Simulation summary

When the Ga–N complex (Ga_Zr–N_O) in monoclinic ZrO2 in No. 14 (charge +1, spin 1/2, on the O site with 3 Zr at a mean 2.09 Å, about C1 symmetry, nucleus: N with 1 O at 1.38 Å, 1 Ga at 1.93 Å and 2 Zr at 2.23 to 2.95 Å, part of the defect and with the most spin) is calculated with r2SCAN on HSE06 geometries (remark: this charge is never the stable one), the ¹⁴N nuclear quadrupole coupling constant is -5.66 MHz and the spin density integrated over the atom's Voronoi cell is 0.771 electrons. We ran DD-PBE0 on HSE06 geometries on the N–H complex (N_B–H_i) in h-BN in No. 194 (at the measured lattice, charge -2, spin 1/2, about C1 symmetry, nucleus: N with 3 B at 1.43 to 1.47 Å, 3.06 Å from the atom with the most spin) (remark: the sign means little, as η is near 1) and found that its ¹⁴N nuclear quadrupole coupling constant is 0.26 MHz. We ran r2SCAN on HSE06 geometries on a substitutional Ni impurity at the Si site in sinoite (Si2N2O) (charge -2, spin 1, about C1 symmetry, nucleus: N with 2 Si at 1.64 to 1.65 Å and 1 Ni at 1.93 Å, 1.93 Å from the atom with the most spin) (remark: the sign means little, as η is near 1) and found that its ¹⁴N nuclear quadrupole coupling constant is 0.93 MHz. When a substitutional vanadium impurity at the Al site in wurtzite AlN in No. 186 (charge 0, spin 1, about C3v symmetry, nucleus: N with 3 Al at 1.87 to 1.89 Å and 1 V at 1.97 Å, 1.97 Å from the atom with the most spin, mean of 3 alike) is calculated with r2SCAN on HSE06 geometries, the ¹⁴N nuclear quadrupole coupling constant is -0.12 MHz and the spin density integrated over the atom's Voronoi cell is 0.021 electrons. When the Mn–Si complex (Mn_Ga–Si_Ga) in wurtzite GaN (charge 0, spin 5/2, about Cs symmetry, nucleus: N with 3 Ga at 1.90 to 1.91 Å and 1 Mn at 2.07 Å, 2.07 Å from the atom with the most spin, mean of 2 alike) is calculated with r2SCAN on HSE06 geometries, the ¹⁴N nuclear quadrupole coupling constant is -1.48 MHz and the spin density integrated over the atom's Voronoi cell is 0.079 electrons. When a substitutional Re impurity at the Si site in β-Si3N4 (charge +2, spin 1/2, about Cs symmetry, nucleus: N with 2 Si at 1.78 to 1.80 Å and 1 Re at 1.84 Å, 1.84 Å from the atom with the most spin, mean of 2 alike) is calculated with r2SCAN on HSE06 geometries, the ¹⁴N nuclear quadrupole coupling constant is 0.70 MHz and the spin density integrated over the atom's Voronoi cell is 0.023 electrons.